First-principles data

bare Ru(0001) surface, surface Ru atom (bonded to 9 Ru, and to Al of the adsorbate; level with the adsorbate-free surface's top heavy atom; one of 2 alike) beside reacted AlMe2(OiPr) (split into C4H10AlO (on Ru) and CH3 (on Ru)), at a coverage of 0.99/nm² / RPBE ΔSCF on r2SCAN+rVV10 geometries (remark: its lab check passed, but had no case like this; other products may be lower) / binding energy E_b of the ruthenium 3d5/2 level with respect to the Fermi energy after calibration to one experimental line 279.56 eV / Ru 3d5/2 core-level shift with respect to the substrate line -0.44 eV